Computed values

V_O with added S near the a-SiO2/a-InGaZnO4 interface, d_int = 3.3 Å (in a-InGaZnO4, from interface #1) by HSE06 (remark: one site in one model; its depth differs with its charge) → total spin moment in charge state +3 1 μB, shortest interatomic distance from the S atom to a bonded neighbour, O, charge state +3 1.569 Å, IAO-based partial atomic charge on S at total charge +3 0.59 e, Hirshfeld spin on the main spin-bearing atom, S, q = +3 0.65 μB
O vacancy with added 2 H near the interface of amorphous Al2O3 on SnO(001), d_int = 1.1 Å (in a-Al2O3, from interface #1) by HSE06+D3(BJ) (remark: one site in one model) → total spin moment in charge state +2 0.00 μB
O vacancy with added N near the interface of SiO2 on the polar faces of 4H-SiC, 0.7 Å inside the amorphous SiO2 layer from interface 2, which it forms with the C face ((000-1)) of 4H-SiC by HSE06 (remark: one site in one model) → total spin moment in charge state -1 0.00 μB, shortest interatomic distance from the N atom to a bonded neighbour, C, charge state -1 1.505 Å, IAO-based partial atomic charge on N at total charge -1 -0.93 e
V_O with NH added, near the amorphous La2O3/amorphous SiO2 interface, d_int = 1.8 Å (in a-La2O3, from interface #1) by HSE06 (remark: one site in one model; the passivant doesn't stay bonded at the defect) → total spin moment in charge state +2 0.00 μB
interstitial oxygen near the HfO2/Si(001) heterointerface, 0.5 Å into the Si from interface 2, the lower (001) face of Si against HfO2, bonded to 2 Si at charge 0 by HSE06 (remark: one site in one model) → total spin moment in charge state 0 0.00 μB, shortest interatomic distance from the O atom to a bonded neighbour, Si, charge state 0 1.612 Å, IAO-based partial atomic charge on O at total charge 0 -0.89 e
N vacancy with added H near the SiO2/GaN(1-100) interface, d_int = 0.5 Å (in GaN, from interface #1) by HSE06 (remark: one site in one model) → total spin moment in charge state -2 0.00 μB, shortest interatomic distance from the H atom to a bonded neighbour, Ga, charge state -2 1.528 Å, IAO-based partial atomic charge on H at total charge -2 -0.11 e
N vacancy close to the Si3N4/GaN interface for the two polar orientations of GaN, GaN(000-1)/a-Si3N4, N face, interface 2, 1.8 Å into a-Si3N4, site coordinated by 3 Si by HSE06 (remark: one site in one model) → total spin moment in charge state +3 0.00 μB, closest Si–Si distance across the vacancy at charge +3 4.62 Å
N on O's site near the interface of SiO2 on Si(001), d = 0.3 Å into Si from interface 2, 2 bonded Si neighbours by HSE06 (remark: one site in one model; its depth differs with its charge) → total spin moment in charge state +1 0.00 μB, shortest interatomic distance from the N atom to a bonded neighbour, Si, charge state +1 1.688 Å, IAO-based partial atomic charge on N at total charge +1 -1.01 e
an O vacancy with added 2 H near the interface of HfO2/SiO2 on Si(001) (model 2), 0.0 Å into the Si from interface 1, the upper (001) face of Si against SiO2 by HSE06 (remark: one site in one model) → total spin moment in charge state 0 0.00 μB
interstitial O near the interface of amorphous Al2O3 on amorphous In3GaZn2O8, 2.8 Å into the amorphous In3GaZn2O8 from interface 1, bonded to 1 In + 1 O + 1 Zn at charge +2, bonded to 1 Al + 2 In + 1 Zn at charge -2 by HSE06 (remark: one site in one model) → total spin moment in charge state +2 0.00 μB, nearest-neighbor distance of the O atom, to O, charge state +2 1.385 Å, IAO-based partial atomic charge on O at total charge +2 -0.51 e
Ga dangling bond (backed by two As and one O) with Si in place of the Ga near the interface of Al2O3 on cation-terminated In0.5Ga0.5As(001), 0.3 Å deep in In0.5Ga0.5As, measured from interface 2, its cation-terminated (001) bottom face adjoining Al2O3 by HSE06 (remark: one site in one model) → total spin moment in charge state -1 1 μB, shortest interatomic distance from the Si atom to a bonded neighbour, O, charge state -1 1.669 Å, IAO-based partial atomic charge on Si at total charge -1 0.47 e, Hirshfeld spin on the main spin-bearing atom, In, q = -1 0.29 μB
an O vacancy near the interface of Al2O3 on Ge(001), 0.4 Å into the amorphous Al2O3 from interface 1, the upper (001) face of Ge against Al2O3, at a site bonded to 1 Al + 2 Ge by HSE06 (remark: one site in one model; the carrier is trapped on other atoms nearby; its rebonding leaves an atom further out short of a bond) → total spin moment in charge state -1 1 μB, d_min(Ge-Al) across the vacancy, q = -1 3.29 Å, Hirshfeld spin on the main spin-bearing atom, Ge, q = -1 0.28 μB
one carbon atom on free-standing monolayer hexagonal BN with a six-atom pore (one missing hexagon), at its landing site by r2SCAN+rVV10 → total spin moment Ms 2 μB
V_O + 2 H near the a-Al2O3/a-SiO2 interface, d_int = 5.2 Å (in a-Al2O3, from interface #1) by HSE06 (remark: one site in one model; the passivant doesn't stay bonded at the defect) → total spin moment in charge state +3 1 μB, Hirshfeld spin on the main spin-bearing atom, Al, q = +3 0.29 μB
an O vacancy with added Cl near the interface of monoclinic HfO2(001) on amorphous SiO2, 0.7 Å into the monoclinic HfO2 from interface 1 by HSE06 (remark: one site in one model) → total spin moment in charge state 0 1 μB, shortest interatomic distance from the Cl atom to a bonded neighbour, Hf, charge state 0 2.381 Å, IAO-based partial atomic charge on Cl at total charge 0 -0.19 e, Hirshfeld spin on the main spin-bearing atom, Hf, q = 0 0.39 μB
one H atom on free-standing monolayer h-BN with a single B vacancy whose 3 rim atoms are replaced by O, at the TS for diffusion through the layer by RPBE-D3(0) on r2SCAN+rVV10 geometries → total spin moment Ms 1 μB
Ge dangling bond (backed by two Si and one Ge) with added OH near the interface of SiO2 on relaxed Si0.25Ge0.75(001), d_int = 1.4 Å (in Si0.25Ge0.75, from interface #1) by HSE06 (remark: one site in one model; its depth differs with its charge) → total spin moment in charge state 0 0.00 μB
a Ga vacancy near the interface of Si3N4 on the polar faces of Al0.25Ga0.75N, 5.8 Å into the Al0.25Ga0.75N from interface 1, the metal face, (0001), of Al0.25Ga0.75N against Si3N4, at a site bonded to 4 N by HSE06 (remark: one site in one model) → total spin moment in charge state 0 3 μB, closest N–N distance across the vacancy at charge 0 3.43 Å, Hirshfeld spin on the main spin-bearing atom, N, q = 0 0.73 μB
an O vacancy near the interface of HfO2 on GaAs(110), 0.0 Å into the GaAs from interface 1, the upper (110) face of GaAs against HfO2, at a site bonded to 1 Ga + 1 Hf by HSE06 (remark: one site in one model) → total spin moment in charge state +2 0.00 μB, d_min(Ga-Hf) across the vacancy, q = +2 4.20 Å
single Cl2 on free-standing 1L 1H-MoS2 (one molecule) with one Mo and all six of its S neighbours missing, dissociated, chemisorbed by HSE06-D3(BJ) on r2SCAN+rVV10 geometries (remark: one such state, which may not be the lowest) → total spin moment Ms 2 μB, μ_anti,max (PAW sphere) 0.32 μB, largest local magnetic moment (magnitude, within the PAW sphere) 0.77 μB, computed E_LUMO − E_HOMO at Γ (74 sheet atoms per periodic cell) 0.82 eV
single Mo impurity atom in glassy SiOₓ with x = 1.75, in the 0 charge state, mean over the most stable site of each cell by r2SCAN (remark: the glass is a bond-switching model) → total magnetization 4 μB
an O vacancy with added H near the interface of amorphous Al2O3 on monolayer MoS2, 1.5 Å into the amorphous Al2O3 from interface 1 by HSE06+D3(BJ) (remark: one site in one model; the passivant doesn't stay bonded at the defect; its depth differs with its charge) → total spin moment in charge state +3 0.00 μB, shortest interatomic distance from the H atom to a bonded neighbour, O, charge state +3 0.969 Å, IAO-based partial atomic charge on H at total charge +3 0.39 e
one Se atom on suspended graphene with a hexagonal hexavacancy whose 6 edge carbons are substituted with O, at the TS for diffusion through the layer by RPBE-D3(0) on r2SCAN+rVV10 geometries → total spin moment Ms 2 μB
O vacancy near the interface of Hf0.5Zr0.5O2/SiO2 on the Si(001) substrate, interface 2, first SiO2/Hf0.5Zr0.5O2 contact, site 0.9 Å inside a-SiO2, coordinated by 1 Si + 1 Zr by HSE06 (remark: one site in one model) → total spin moment in charge state +1 1 μB, d_min(Si-Zr) across the vacancy, q = +1 4.13 Å, Hirshfeld spin on the main spin-bearing atom, Si, q = +1 0.59 μB
a Ga vacancy near the interface of pseudomorphic Al0.5Ga0.5N on GaN(0001), 6.2 Å into the GaN from interface 1, the Ga face, (0001), of GaN against Al0.5Ga0.5N, at a site bonded to 4 N by HSE06 (remark: one site in one model) → total spin moment in charge state -2 1 μB, closest N–N distance across the vacancy at charge -2 3.46 Å, Hirshfeld spin on the main spin-bearing atom, N, q = -2 0.74 μB
N on Si's site near the interface of pseudomorphic Si0.75Ge0.25 on Si(001), 2.4-Å depth into Si0.75Ge0.25 relative to interface 1, bonded to 4 Si atoms by HSE06 (remark: one site in one model) → total spin moment in charge state +1 0.00 μB, shortest interatomic distance from the N atom to a bonded neighbour, Si, charge state +1 2.004 Å, IAO-based partial atomic charge on N at total charge +1 -0.79 e
gallium on the silicon site near the interface of SiO2 on polar-face Al0.25Ga0.75N, 1.2 Å inside the a-SiO2 layer, measured from interface 2 with the N-face (000-1) of Al0.25Ga0.75N, site bonded to 1 N atoms and 3 O atoms by HSE06 (remark: one site in one model) → total spin moment in charge state +1 0.00 μB, shortest interatomic distance from the Ga atom to a bonded neighbour, O, charge state +1 1.760 Å, IAO-based partial atomic charge on Ga at total charge +1 1.13 e
Ga dangling bond (backed by two As and one O) with Si in place of the Ga near the interface of Al2O3 on Ga-terminated GaAs(001), 0.5 Å deep in GaAs, measured from interface 2, its cation-terminated (001) bottom face adjoining Al2O3 by HSE06 (remark: one site in one model) → total spin moment in charge state +2 0.00 μB, shortest interatomic distance from the Si atom to a bonded neighbour, O, charge state +2 1.601 Å, IAO-based partial atomic charge on Si at total charge +2 0.93 e
NH-decorated O vacancy near the interface of orthorhombic Hf0.5Zr0.5O2(100) on an amorphous SiO2 layer, in o-Hf0.5Zr0.5O2, 0.3 Å away from interface 1 by HSE06 (remark: one site in one model) → total spin moment in charge state +1 1 μB, Hirshfeld spin on the main spin-bearing atom, O, q = +1 0.53 μB
O vacancy with added 2 H near the interface of SiO2 on Si0.5Ge0.5(001) strained to Si, d_int = 0.3 Å (in Si0.5Ge0.5, from interface #1) by HSE06 (remark: one site in one model) → total spin moment in charge state +1 1 μB, Hirshfeld spin on the main spin-bearing atom, Si, q = +1 0.45 μB
an N vacancy with added 2 H near the interface of Si3N4 on Si(001), 2.1 Å into the amorphous Si3N4 from interface 1 by HSE06 (remark: one site in one model; the defect moves or rebonds away from this site) → total spin moment in charge state -1 0.00 μB
Si dangling bond (backed by three Si) with Sb in place of the Si near the interface of SiO2 on Si0.75Ge0.25(001) strained to Si, d_int = 0.8 Å (in Si0.75Ge0.25, from interface #2) by HSE06 (remark: one site in one model) → total spin moment in charge state 0 0.00 μB, shortest interatomic distance from the Sb atom to a bonded neighbour, Si, charge state 0 2.595 Å, IAO-based partial atomic charge on Sb at total charge 0 0.09 e